1. baddeleyite (zirconia), +1.5% uniaxial strain along [010]: PBE CBM effective mass 1.26 m_e